Simulation summary

Within DFT (PBEsol), adsorbed Sb cluster of size n = 2 on Pt(111) (best structure from the search, no reaction with the substrate) (remark: the same calculation in r2SCAN+rVV10 missed its lab check) is found to have an energy released per atom when isolated adatoms aggregate into the cluster (positive if exothermic) of -0.22 eV, an energy to remove one atom from the cluster as an isolated adatom of -0.44 eV and an average energy per atom needed to remove all atoms of the cluster from the surface to vacuum as free atoms of 4.92 eV.
Within r2SCAN+rVV10, a surface Hf atom (bonded to 6 O; 0.8 Å below the adsorbate-free surface's top heavy atom) beside intact adsorbed AlMe2Cl on bare monoclinic-phase HfO2 (001) substrate (coverage 0.95 × 10¹⁴ cm⁻²) (remark: the surface is metastable, as it has a lower form; a bond of the surface opens) is found to have a distance from Hf to its nearest bonded O neighbour of 2.03 Å and a max. Hf-O bond distance of 2.25 Å.
Within detailed balance with unit sticking on rev-vdW-DF2, O2 adsorbed on the Rh (100) facet (remark: this method missed its lab check on binding energies) is found to have a log₁₀ of the desorption rate coefficient in s⁻¹ at 200 °C of -3.6, a log₁₀ of the desorption rate coefficient in s⁻¹ at 300 °C of -0.2 and a log₁₀ of the desorption rate coefficient in s⁻¹ at 400 °C of 2.2.
monoclinic (P21/c) HfO2 where Sc occupies 6.25% of the cation sites and H occupies 3.12% of the anion sites (fully relaxed, single Hf30Sc2O62H2 SQS) was studied in r2SCAN meta-GGA (remark: not checked against measurements), where its smallest pseudocubic lattice constant equals 5.117 Å, its intermediate pseudocubic lattice parameter equals 5.168 Å and its maximum pseudocubic lattice parameter equals 5.292 Å.
Al(C2H5)3Br adsorbate on D0₂₃-type ZrAl3(110), Al termination was studied in r2SCAN+rVV10//rev-vdW-DF2 (remark: the same calculation in rev-vdW-DF2 missed its lab check), where its formation energy ΔEf with respect to solid aluminum and gaseous HBr, CH4 and H2 equals 2.01 eV.
O interstitial near the polar-face interfaces of SiO2 on 4H-SiC, model 3 (interface 1, SiO2 against the Si face ((0001)) of 4H-SiC, 4.6 Å into the 4H-SiC, bonded to 1 C and 1 Si when charged 0, to 3 Si when charged -2) was studied in HISS (remark: one site in one model; shallow levels aren't counted), where its stable charge state in the p-type limit (EF at the top of the 4H-SiC valence band) equals 0.00 e and its stable charge state at the CBM of 4H-SiC equals -2 e.
the reaction Si2H6* → 2 SiH3* on Si-terminated NbSi2(10-12) precovered with 3.9 N(CH3)2 per nm² (1.53 nm² cell) was studied in optB88-vdW//rev-vdW-DF2 (remark: not checked against measurements; the layer rearranges into a higher form than its reference, and a lower one may exist; an adsorbed state may be short-lived), where its reaction energy E_rxn, non-interacting separate adsorbates equals -0.69 eV.
the P21/c monoclinic phase of Hf0.5Zr0.5O2 with Li dopants at 6.25% of cation sites and charge-neutralizing O vacancies at 4.69% of sites (fully relaxed, single Hf15Zr15Li2O61 SQS) was studied in r2SCAN meta-GGA (remark: not checked against measurements), where its smallest pseudocubic lattice constant equals 5.142 Å, its intermediate pseudocubic lattice parameter equals 5.169 Å and its maximum pseudocubic lattice parameter equals 5.313 Å.
Within LAK on r2SCAN geometries, an In atom (neighbours O at 2.14, 2.15, 2.26 and 2.32 Å; H at 1.73 Å; nearest metal Zn at 3.08 Å; 1.73 Å from the defect) at an O vacancy with one H 2.9 Å away (charge -1; as H on metal; the missing O was bonded to 2 In, 1 Ga and 1 Zn; the metals nearest to the vacant site are Ga at 1.6 Å, In at 1.9 Å, Zn at 2.3 Å, In at 2.3 Å and Zn at 3.0 Å) in amorphous multicomponent oxide with In, Ga and Zn cations in a mole ratio of 2:1:1 (remark: such values missed their lab check, which had only other elements; a learned potential made the glass; it may ionize in a larger cell; metals trap two of the electrons, and in HSE06 such forms are almost never as stable as charge +1) is found to have a C_Q (e²qQ/h) of ¹¹⁵In of -415 MHz and an electric-field-gradient (EFG) asymmetry η of 0.19.
The etch step (*N)2(*NH)SiH + HF(g) + H2O(g) → (*N)(*NH)SiHF + *NH + H2O(g) (HF breaking the Si-N back bond (to *N), with H2O as the proton's relay) on β-Si3N4(0001) with surface Si-H and NH densities of 6.0 and 6.0 nm⁻² (in-plane cell area of 1.50 nm²) was studied in HSE06-D3(BJ)//r2SCAN+rVV10 with a CCSD(T) cluster correction (remark: r2SCAN+rVV10 missed its lab check on barriers), where its intrinsic activation barrier (referenced to the adsorbed reactants) equals 1.02 eV, its ETS (relative to separated reactants) equals 0.17 eV and its E(TS) − E(adsorbed products) equals 0.38 eV.
The (C_N–Vac_N) defect complex in hexagonal BN (at the measured lattice, charge +1, spin 1/2, about Cs symmetry, nucleus: N with 3 B at 1.41 to 1.49 Å, 2.5 Å from the atom with the most spin) was studied in PBEsol on HSE06 geometries, where its a_iso(¹⁴N) equals 0.95 MHz, its ¹⁴N anisotropic hyperfine constant b (A∥ = a + 2b) equals 3.32 MHz, its CQ(¹⁴N) equals -0.81 MHz and its ∫(ρ↑ − ρ↓) dV over the atom's Voronoi cell equals 0.063 electrons.
Within HSE06 hybrid DFT, Ga_Si near the Si3N4/Al0.25Ga0.75N heterointerface on the polar faces (2.8 Å into the amorphous Si3N4 from interface 2, the N face, (000-1), of Al0.25Ga0.75N against Si3N4, at a site bonded to 4 N) (remark: one site in one model; a metastable level; not converged with the cell's size; this method missed its lab check) is found to have an ε(0/-1) − E_VBM, Al0.25Ga0.75N of 1.49 eV, a trap depth below the Al0.25Ga0.75N conduction band edge, 0/-1 transition of 2.23 eV, a 0/-1 trap level above the valence band edge of amorphous Si3N4 of 0.89 eV and a thermodynamic transition level (0/-1), energy below the conduction band minimum of amorphous Si3N4 of 3.56 eV.